DFT results

Crystal  Symmetry  measured  Theory  Remark  Result
Th3P4-type U3Sb4  -  ordered moment 1.72 μB (Th3P4 type, for U, U1-4 sites, net moment along [001])  MS1  -  highest spin magnetic moment among all atomic sites 1.988 μ_B
MgZn4Se4Te  Imm2  -  r2SCAN  doubtful  hole eff. mass (directional harmonic avg.) 0.363 m₀
AgAlZrSe4  I-4, tetragonal  -  SCAN+rVV10  -  electron effective mass m* 0.83 m₀
Cd3SnSi2O8  C2/m  -  r2SCAN  -  calculated energy gap 1.96 eV